DFT results

Calculations on a gain peak (mostly the antisymmetric deformation of CH3 bonded to N; the higher in wavenumber of 2 such) in the infrared difference spectrum (after less before, reacting groups only, field normal to the surface, 20 cm-1 line width) of the step Si-H* + Hf(NEtMe)4 → Si-Hf(NEtMe)3* + HNEtMe on Si(100)-(2×1)-H phase with all dimers doubly occupied as H–Si–Si–H (slab model with a cell area of 1.2 nm²) with r2SCAN+rVV10 (remark: not checked against measurements; this method's intensities are noisy on Si and Ge, and weak ones by twofold or more; the product may have lower forms) yield a height-matched single-line IR intensity gained per simulation cell of 9.7 km/mol. With LAK on r2SCAN geometries, we obtain for an O atom (neighbours Zn at 1.89 Å (which has 4 O), Zn at 1.92 Å (4 O), Zn at 1.95 Å (4 O); 2.45 Å from the defect) at an O vacancy (charge +1; the missing O was bonded to 2 Ga and 2 Zn; nearest metals Ga at 1.7 Å, Zn at 2.4 Å, Zn at 2.7 Å, Ga at 2.9 Å and Zn at 3.3 Å) in amorphous gallium zinc oxide with an atomic Ga:Zn ratio of 1:2 (remark: a learned potential made the glass; it may ionize in a larger cell; this form is never the stable one in HSE06) a l = 0 component of the spin population in the atom's PAW augmentation sphere of 0.006 electrons and a p contribution to the atom's net spin in its projector augmented-wave (PAW) sphere of 0.056 electrons. Calculations on gaseous ZrMeF⁻ (doublet, anion of: fluoro(methyl)zirconium) with B2GP-PLYP-D3(BJ)//ωB97X-D3(BJ) (remark: spin-contaminated) yield a quartet-state electronic energy with respect to the doublet state of 0.44 eV. Calculations on H2 adsorbed on clean Cu(110) surface (cell footprint 1.08 nm², gas pressure set to 10 Pa) with transition-state theory on rev-vdW-DF2//r2SCAN+rVV10 (remark: this method missed its lab check on desorption) yield a log10 of the equilibrium site occupancy (fraction of sites) by the intact molecule at 250 °C, neglecting reactions of -9.8. Calculations on the reaction Ti-O + NH3 → Ti-NH2 + H-O of one molecule with one Ti-O bond in a-TiO2 (attack on Ti bonded to 6 O, cleaving one typical 2.02 Å bond to O that links 3 Ti, at 109° and 129° to that bond) with r2SCAN+rVV10 (remark: not checked against measurements; a learned potential made the glass; other bonds change too; the search is unsure in glasses with a metal) yield an energy of the pre-reaction complex relative to the gas-phase molecule and the bare glass of 1.46 eV. With PBEsol, we obtain for antipolar o-ZrO2 (Pbca) doped with 3.12 cat.% Gd and with F on 1.56% of the anion sites (σ = 0, single SQS configuration, Zr31GdO63F) (remark: not checked against measurements; 4f levels left out) a theoretical bandgap (counting any defect levels) of 3.8 eV. With r2SCAN+rVV10//rev-vdW-DF2, we obtain for CH3CNC adsorbed on Ni-terminated δ-Ni2Si(100) (axes b < a < c) (remark: the same calculation in rev-vdW-DF2 missed its lab check) a ΔE_form with CH4, NH3 and H2 gases as the energy reference of 4.69 eV. Calculations on aqueous-phase Ga–O bond breaking by the OH⁻ anion in gallium silicate modeled by the Ga(OH)2(H2O)-OSi(OH)3 cluster (reactants plus 3 explicit H2O, etchant conc. 1 M, hydrolysis route) with B3LYP-D4/C-PCM (remark: this method missed its lab check; the metal has fewer neighbors than in many solids, so may react far more easily than its film; the metal may hold too few waters; ωB97M-V's barriers on metals are below measured ones; forms with a further bridge, which can be much lower, were left out) yield a ΔG at 25 °C from the lower to the upper of the two points defining the ωB97M-V barrier of 65.3 kJ/mol. With rev-vdW-DF2//r2SCAN+rVV10, we obtain for the reaction OH* + aniline → NHPh* + H2O on Si0.5Ge0.5(100), with OH on each dimer's Si and H on its Ge, on alternate sides of the row (1.22 nm² cell) (remark: not checked against measurements; one random arrangement of the alloy) an energy of the adsorbed products relative to the separated reactants of -0.47 eV, a reaction energy to the fully separated products, referenced to the separated reactants of 0.15 eV and a gaseous product desorption energy of 0.62 eV. Calculations on Ru in place of one Al atom 1.1 Å below the Al-terminated Al3Ti(110) surface with RPBE on rescaled rev-vdW-DF2 geometries (remark: the same calculation in rev-vdW-DF2 missed its lab check on pure metals) yield a substitution energy E_sub (Ru on the Al site, elemental solid reference states) of -0.01 eV and an energy of the impurity at this site relative to the same kind of site 4.0 Å deep (negative means more stable here) of -0.73 eV. Calculations on the reaction AlCl3* + PMe3(g) → AlCl3(PMe3)* at a top Al atom (originally bonded to 3 O) on clean α-Al2O3(0001) (in-plane supercell area: 1.37 nm2) with ωB97M-V//r2SCAN+rVV10 (remark: not checked against measurements; a state may be metastable) yield a ΔE_rxn for the ligand-uptake step of 1.12 eV. With r²SCAN, we obtain for InAs (F-43m) with 6.25% of the In atoms replaced by Be (1.1×10²¹ cm⁻³) (periodically repeated neutral impurities, r2SCAN+rVV10 lattice of the pure host) (remark: not checked against measurements) an average relative change in lattice parameter for an unconstrained cell of -0.977 %, a relative change in lattice parameter per unit dopant concentration of -8.80 Å³ and a theoretical strain-induced band-gap shift (dopant lattice strain only) of 0.161 eV. Calculations on the hydrogen–rhenium neutral-atom pair in isolation (lowest-lying state found, taken as positive with the positive pole at Re) with scalar-relativistic r2SCAN yield a dipole moment with the atoms 1.3 Å apart of 0.91 D and a dipole moment with the atoms 1.4 Å apart of 0.97 D. With r2SCAN+rVV10, we obtain for GaN (wurtzite), B content 16.7% of cation sites ((0001) film, -1% biaxial strain, Ga40B8N48 SQS cell, homogeneous polarization switching via the h-BN-like structure) (remark: not checked against measurements) a switching barrier Eb of 439.2 meV per formula unit and an energy of the switched state referenced to the as-built state, dopants staying on the same sites of 4.9 meV per formula unit. With r2SCAN on HSE06 geometries, we obtain for a Mg substitutional on Hf (Mg_{Hf}) in m-hafnium(IV) oxide (charge -1, spin 1/2, about C1 symmetry, nucleus: O with 2 Hf at 1.98 to 2.06 Å and 1 Mg at 2.02 Å, 2.78 Å from the atom with the most spin) (remark: this charge is never the stable one; in a test radical the isotropic part was over 25% off the all-electron value) a ¹⁷O Fermi contact term of -7.68 MHz and a ¹⁷O anisotropic HFCC A_aniso (A∥ = A_iso + 2A_aniso) of -6.27 MHz. With r2SCAN+rVV10//rev-vdW-DF2, we obtain for SiHI2 adsorbed on Si-terminated t-MoSi2(112) (remark: the same calculation in rev-vdW-DF2 missed its lab check; some starts fell apart, so it may be short-lived) a ΔE_form with HI, SiH4 and H2 gases as the energy reference of -2.79 eV.